Calculated properties

At the MACE-MPA-0+D3(BJ) (machine-learned potential) level, MgSnO2 in P4mm shows a volume of 17 Å³ per atom.
According to PBE+D3(BJ), TiVS4 in P-3m1 has a lattice constant a of 3.259 Å, a lattice constant c of 11.05 Å, a density of 3.707 g/cm³, a mean distance to the nearest neighbour of 2.374 Å, a shortest distance from Ti to its first shell of neighbours of 2.388 Å and a longest distance from Ti to its first shell of neighbours of 2.388 Å.
At the DFT-PBEsol level, CdZn3S2Te2 in Amm2 (ordered Imm2 structure) shows a computed band gap of 0.5 eV.
At the DFT-HSE06 level, ScNiBi in F-43m (at the lattice parameters of YNiBi) shows a net magnetic moment of 0.0 μB per atom.
According to MACE-MPA-0 (machine-learned potential), GeSi9 in I-4 has a formation energy of 0.0 eV per atom.
At the DFT-PBE level, YN in P63/mmc (NiAs-type input structure) shows an energy relative to the rocksalt structure of 354.9 meV/atom.
At the SevenNet-l3i5+D3(BJ) (machine-learned potential) level, BiSbTe3 in R3m shows a volume of 32 Å³ per atom.
At the DFT-r2SCAN level, CdZnSi2O6 in R3 (+1.5% isotropic strain within the (0001) plane) shows a volume of 10 Å³ per atom.